First-principles data

A (010) slab of monoclinic LuYO2(O2) (space group Cm) was studied in r²SCAN (remark: a learned potential puts a cut that couldn't be used 0.50 J/m² lower), where its CBM depth below vacuum (semi-local functional) equals 0.42 eV and its ionization energy (IE) calculated with a semilocal XC functional equals 4.79 eV.

Within r²SCAN+rVV10, the Rh2O3(II)-type In2O3 (100) surface (remark: about 1.4 eV more on a face of like energy) is found to have a CBM depth below vacuum (semi-local functional) of 4.79 eV and an ionization energy (IE) calculated with a semilocal XC functional of 6.38 eV. In experiments on In2O3 (Ia-3), the electron affinity is 4.5 eV and the ionisation energy is 8.15 eV.

Within r²SCAN+rVV10, the Ruddlesden-Popper K3Zn2F7 (001) surface is found to have a CBM depth below vacuum (semi-local functional) of 0.72 eV and an ionization energy (IE) calculated with a semilocal XC functional of 5.60 eV.

Within r²SCAN+rVV10, the (100) surface of MgInGaTe4 (space group I-4) (remark: about 0.5 eV less on a face of like energy) is found to have a CBM depth below vacuum (semi-local functional) of 4.39 eV and an ionization energy (IE) calculated with a semilocal XC functional of 6.00 eV.

the tetragonal ordered Hg0.25Cd0.75Te (110) surface (space group I-42m) was studied in r²SCAN+rVV10, where its CBM depth below vacuum (semi-local functional) equals 4.65 eV and its ionization energy (IE) calculated with a semilocal XC functional equals 5.39 eV.

the orthorhombic PbCN2 (001) surface (space group Pnma) was studied in r²SCAN+rVV10, where its CBM depth below vacuum (semi-local functional) equals 2.72 eV and its ionization energy (IE) calculated with a semilocal XC functional equals 4.69 eV.

Within r²SCAN+rVV10, the (001) surface of SrSnO2 (space group Pmmn) is found to have a CBM depth below vacuum (semi-local functional) of 4.16 eV and an ionization energy (IE) calculated with a semilocal XC functional of 5.49 eV.

the orthorhombic Zn2SnO4 (010) surface (space group Pbam) was studied in r²SCAN+rVV10, where its CBM depth below vacuum (semi-local functional) equals 4.66 eV and its ionization energy (IE) calculated with a semilocal XC functional equals 6.66 eV. When Zn2SnO4 (Fd-3m) is measured, the electron affinity is 4.33 eV and the ionisation energy is 7.94 eV.

Within r²SCAN+rVV10, the monoclinic Pr3AsS5Cl2 (010) surface (space group Cc) (remark: a learned potential puts a cut that couldn't be used 0.07 J/m² lower; 4f levels left out) is found to have a CBM depth below vacuum (semi-local functional) of 3.35 eV and an ionization energy (IE) calculated with a semilocal XC functional of 5.87 eV.

The (001) surface of Cs2TeO2F4 (space group C2/m) was studied in r²SCAN+rVV10 (remark: about 0.9 eV more on a face of like energy), where its CBM depth below vacuum (semi-local functional) equals 2.22 eV and its ionization energy (IE) calculated with a semilocal XC functional equals 6.17 eV.

Within r²SCAN+rVV10, the (100) surface of SrAl2Te4 (space group I422) is found to have a CBM depth below vacuum (semi-local functional) of 3.93 eV and an ionization energy (IE) calculated with a semilocal XC functional of 5.70 eV.

Within r²SCAN, the monoclinic LaB3O6 (10-1) surface (space group C2/c) is found to have a CBM depth below vacuum (semi-local functional) of 1.44 eV and an ionization energy (IE) calculated with a semilocal XC functional of 6.87 eV.

the monoclinic Cu2MgSiSeS3 (001) surface (space group Cm) was studied in r²SCAN+rVV10, where its CBM depth below vacuum (semi-local functional) equals 3.08 eV and its ionization energy (IE) calculated with a semilocal XC functional equals 4.98 eV.

The (001) surface of Ca3TeO6 (space group P21/c) was studied in r²SCAN (remark: from the mean of two faces 0.9 eV apart; about 1.5 eV less on a face of like energy), where its CBM depth below vacuum (semi-local functional) equals 1.46 eV and its ionization energy (IE) calculated with a semilocal XC functional equals 5.81 eV.

Within r²SCAN+rVV10, the (010) surface of LaBi5O9 (space group Cm) (remark: a learned potential puts a cut that couldn't be used 0.21 J/m² lower; the crystal distorts in a learned potential) is found to have a CBM depth below vacuum (semi-local functional) of 3.12 eV and an ionization energy (IE) calculated with a semilocal XC functional of 4.62 eV.

The (0001) surface of HfSeS (space group P3m1) was studied in r²SCAN+rVV10, where its CBM depth below vacuum (semi-local functional) equals 5.07 eV and its ionization energy (IE) calculated with a semilocal XC functional equals 6.11 eV.

Within r²SCAN+rVV10, the (0001) surface of HgTl2O (space group R3m) is found to have a CBM depth below vacuum (semi-local functional) of 4.37 eV and an ionization energy (IE) calculated with a semilocal XC functional of 4.95 eV.

the orthorhombic Li2SiO3 (100) surface (space group Cmc2_1) was studied in r²SCAN+rVV10, where its CBM depth below vacuum (semi-local functional) equals 0.15 eV and its ionization energy (IE) calculated with a semilocal XC functional equals 6.19 eV.

the cubic CsAlO2 (111) surface (space group Fd-3m) was studied in r²SCAN+rVV10 (remark: from the mean of two faces 1.7 eV apart; about 0.6 eV less on a face of like energy), where its CBM depth below vacuum (semi-local functional) equals -0.90 eV and its ionization energy (IE) calculated with a semilocal XC functional equals 4.62 eV.

the cubic Li6CaCl8 (100) surface (space group Fm-3m) was studied in r²SCAN+rVV10 (remark: from the mean of two faces 0.6 eV apart), where its CBM depth below vacuum (semi-local functional) equals 0.36 eV and its ionization energy (IE) calculated with a semilocal XC functional equals 7.23 eV.

Within r²SCAN+U+rVV10, the orthorhombic ZnMnGeO4 (100) surface (space group Pnma) (remark: about 1.2 eV more on a face of like energy) is found to have a CBM depth below vacuum (semi-local functional) of 2.93 eV and an ionization energy (IE) calculated with a semilocal XC functional of 4.60 eV.

the rhombohedral KDyO2 (10-14) surface (space group R-3m) was studied in r²SCAN+rVV10 (remark: 4f levels left out), where its CBM depth below vacuum (semi-local functional) equals 0.00 eV and its ionization energy (IE) calculated with a semilocal XC functional equals 4.43 eV.

Within r²SCAN+rVV10, the orthorhombic SrGeSe2 (110) surface (space group Pmc2_1) (remark: about 0.4 eV more on a face of like energy) is found to have a CBM depth below vacuum (semi-local functional) of 3.46 eV and an ionization energy (IE) calculated with a semilocal XC functional of 4.35 eV.

A (310) slab of zincochromite (ZnCr2O4) was studied in r²SCAN+rVV10 (remark: about 1.5 eV less on a face of like energy), where its CBM depth below vacuum (semi-local functional) equals 2.83 eV and its ionization energy (IE) calculated with a semilocal XC functional equals 5.46 eV.

The (01-12) surface of NaBiF6 (space group R-3) was studied in r²SCAN+rVV10, where its CBM depth below vacuum (semi-local functional) equals 6.79 eV and its ionization energy (IE) calculated with a semilocal XC functional equals 10.64 eV.

Within r²SCAN+rVV10, the (0001) surface of Cs2SnAs2Se6 (space group P-3) is found to have a CBM depth below vacuum (semi-local functional) of 3.05 eV and an ionization energy (IE) calculated with a semilocal XC functional of 3.70 eV.

Within r²SCAN+rVV10, the rhombohedral Bi2GeS4 (0001) surface (space group R-3m) is found to have a CBM depth below vacuum (semi-local functional) of 5.12 eV and an ionization energy (IE) calculated with a semilocal XC functional of 5.95 eV.

Within r²SCAN+rVV10, the rhombohedral NaInO2 (10-14) surface (space group R-3m) is found to have a CBM depth below vacuum (semi-local functional) of 2.63 eV and an ionization energy (IE) calculated with a semilocal XC functional of 5.47 eV.

Within r²SCAN+U+rVV10, the (11-22) surface of SrNiTeO6 (space group P312) (remark: a learned potential puts a cut that couldn't be used 0.14 J/m² lower) is found to have a CBM depth below vacuum (semi-local functional) of 5.15 eV and an ionization energy (IE) calculated with a semilocal XC functional of 7.10 eV.

the orthorhombic ordered Cd0.5Zn0.5Sb (001) surface (space group P2_12_12_1) was studied in r²SCAN+rVV10 (remark: about 0.3 eV less on a face of like energy), where its CBM depth below vacuum (semi-local functional) equals 4.09 eV and its ionization energy (IE) calculated with a semilocal XC functional equals 4.34 eV.

Within r²SCAN+rVV10, the (11-20) surface of ZnSbO3 (space group R3) (remark: from the mean of two faces 0.6 eV apart) is found to have a CBM depth below vacuum (semi-local functional) of 4.26 eV and an ionization energy (IE) calculated with a semilocal XC functional of 5.79 eV.

the monoclinic Cu2GeS3 (010) surface was studied in r²SCAN+rVV10 (remark: a learned potential puts a cut that couldn't be used 0.08 J/m² lower), where its CBM depth below vacuum (semi-local functional) equals 4.52 eV and its ionization energy (IE) calculated with a semilocal XC functional equals 5.21 eV.